DFT-r2SCAN run on Ca8Mg2NiPt (space group No. 115) finished: modulus of rigidity (G) = 13 GPa, Young's modulus = 33 GPa
DFT-r2SCAN run on BeAl4Te7 (space group No. 5) finished: modulus of rigidity (G) = 22 GPa, Young's modulus = 54 GPa
DFT-r2SCAN run on AlTa3N6 (space group No. 206) finished: modulus of rigidity (G) = 118 GPa, Young's modulus = 308 GPa
DFT-r2SCAN run on MgTa2Se4 (space group Pnnm) finished: modulus of rigidity (G) = 51 GPa, Young's modulus = 127 GPa
DFT-r2SCAN run on Ga2Al4O9 (space group No. 185) finished: modulus of rigidity (G) = 90 GPa, Young's modulus = 233 GPa
r2SCAN+rVV10 run on Bi2In3Sb4S12Cl3 (space group No. 12) finished: modulus of rigidity (G) = 24 GPa, Young's modulus = 60 GPa
DFT-r2SCAN run on SrNdGaGeO6 (space group No. 2) finished: modulus of rigidity (G) = 90 GPa
DFT-PBEsol run on Bi3Rh3O11 (space group No. 201) finished: modulus of rigidity (G) = 62 GPa, Young's modulus = 164 GPa
DFT-r2SCAN run on TiAlB4 (space group No. 191) finished: modulus of rigidity (G) = 167 GPa, Young's modulus = 401 GPa
r2SCAN+rVV10 run on Ag2HgSnTe4 (space group I-4) finished: modulus of rigidity (G) = 13 GPa, Young's modulus = 35 GPa
DFT-r2SCAN run on PrAc2RhO7 (space group No. 63) finished: modulus of rigidity (G) = 52 GPa, Young's modulus = 135 GPa
DFT-r2SCAN run on RaSn2 (space group P-3m1) finished: modulus of rigidity (G) = 21 GPa, Young's modulus = 53 GPa
r2SCAN+rVV10 run on Zn2InOF5 (space group No. 65) finished: modulus of rigidity (G) = 38 GPa, Young's modulus = 103 GPa
DFT-r2SCAN run on Ti3Ge (space group Cmcm) finished: modulus of rigidity (G) = 58 GPa, Young's modulus = 151 GPa
DFT-r2SCAN run on Ti2NbB6 (space group No. 166) finished: modulus of rigidity (G) = 254 GPa, Young's modulus = 582 GPa
DFT-r2SCAN run on ScRu4Ga4 (space group No. 139) finished: modulus of rigidity (G) = 37 GPa, Young's modulus = 103 GPa